Calculated properties

Within RPBE ΔSCF on r²SCAN+rVV10 geometries, a surface Cu atom (bonded to 9 Cu, and to C of the adsorbate; level with the adsorbate-free surface's top heavy atom; one of 3 alike) beside intact adsorbed CN on bare Cu(111) slab (adsorbate coverage of 1.14 per nm²) (remark: its lab check passed, but had no case like this) is found to have a core-level Cu 2p3/2 binding energy (from the Fermi level, calibrated to one measured line) of 932.80 eV and a core-level Cu 2p3/2 binding-energy shift (relative to the substrate's own line) of -0.01 eV.